First-principles data

At the r²SCAN level, HfMo2Nb (space group P4/mmm, no. 123) shows an average Bader volume of Hf of 14.7 Å^3, an average Bader volume of Nb of 15.2 Å^3 and an average Bader volume of Mo of 19.8 Å^3. According to r²SCAN+rVV10, Ra3S4Sr (space group Cmmm, no. 65) has an average Bader volume of Ra of 31.7 Å^3, an average Bader volume of Sr of 20.7 Å^3 and an average Bader volume of S of 38.2 Å^3. At the r²SCAN+rVV10 level, Br3ClH2U2 (space group P3m1, no. 156) shows an average Bader volume of U of 20.3 Å^3, an average Bader volume of H of 7.3 Å^3, an average Bader volume of Br of 33.9 Å^3 and an average Bader volume of Cl of 29.5 Å^3. According to r²SCAN, AgIn4PdSr2 (space group Amm2, no. 38) has an average Bader volume of Sr of 20.2 Å^3, an average Bader volume of Pd of 25.1 Å^3, an average Bader volume of Ag of 25.0 Å^3 and an average Bader volume of In of 28.3 Å^3. At the r²SCAN level, K2BaPb4 (space group C2/c) shows an average Bader volume of K of 24.8 Å^3, an average Bader volume of Ba of 32.3 Å^3 and an average Bader volume of Pb of 46.3 Å^3. According to r²SCAN, UNiB4 (space group I4/mmm) has an average Bader volume of U of 17.5 Å^3, an average Bader volume of Ni of 10.5 Å^3 and an average Bader volume of B of 8.0 Å^3. According to r²SCAN, CGe3La5 (space group P63/mcm, no. 193) has an average Bader volume of La of 24.2 Å^3, an average Bader volume of Ge of 35.6 Å^3 and an average Bader volume of C of 18.7 Å^3. At the r²SCAN+rVV10 level, KLiIrBr6 (space group P-31c) shows an average Bader volume of K of 21.9 Å^3, an average Bader volume of Li of 3.7 Å^3, an average Bader volume of Ir of 15.9 Å^3 and an average Bader volume of Br of 37.4 Å^3.